Computed values

With r2SCAN, we obtain for orthorhombic Ta3W2Mo3 in No. 71 a reflectivity for light of wavelength 450 nm of 53 %, a reflectivity for light of wavelength 550 nm of 55 %, a reflectivity for light of wavelength 633 nm of 59 % and a reflectivity for light of wavelength 650 nm of 60 %.